Computed values

InSiSe3 [C2/m]; r2SCAN+rVV10 shifted to the HSE06 gap; index of refraction at 589 nm for light polarized 18° from the c-axis 3.13; refractive index along the b axis at 589 nm 3.19; refractive index at 589 nm in a direction 16° from the a axis 3.32
pyrochlore Lu2Ru2O7; r²SCAN; number of 5d electrons per lutetium atom in filled states 1.1; mean energy of the filled lutetium 5d states measured from the valence band edge -4.83 eV; number of 4f electrons per lutetium atom in filled states 14; mean energy of the filled lutetium 4f states measured from the valence band edge -3.73 eV; number of 4d electrons per ruthenium atom in filled states 5.8; mean energy of the filled ruthenium 4d states measured from the valence band edge -3.65 eV
Fr2CaBr2Cl2 [I4/mmm]; r2SCAN+rVV10; average Bader volume per Fr atom 43.7 Å³; average Bader volume per Ca atom 13.0 Å³; average Bader volume per Br atom 45.4 Å³; average Bader volume per Cl atom 32.4 Å³
CoCrPaO6 [P-1]; r2SCAN+U; number of 5f electrons per protactinium atom in filled states 1.5; mean energy of the filled protactinium 5f states measured from the valence band edge -2.59 eV; number of 2p electrons per oxygen atom in filled states 4.7; mean energy of the filled oxygen 2p states measured from the valence band edge -3.35 eV
Cu5SiSb [P4/mmm]; r²SCAN; free-carrier plasma energy without interband screening 6.72 eV; lowest bare plasma energy over all polarisations 5.06 eV; position of the lowest plasmon resonance 1.88 eV; above-plasmon transparency window width 0.00 eV; solar absorptance αs (opaque) 38 %; daylight transmission at 10 nm thickness 34 %
Li4Y3SbS8 [R-3m]; r2SCAN shifted to the HSE06 gap; long-wavelength refractive index 2.54; optical permittivity ε_opt 6.44; real refractive index (589 nm) 2.74; birefringence in the long-wavelength limit 0.146; double refraction for 589 nm light 0.203; threshold energy for direct absorption of 1 per micrometer 3.28 eV
ordered Hg0.5Zn0.5Br2 [I41/a]; r2SCAN+rVV10; formation enthalpy -0.76 eV per atom
SrPd4CuSn2 [R-3m]; r²SCAN; Fermi-level density of states g(EF) in the presence of SOC 0.47 per eV per atom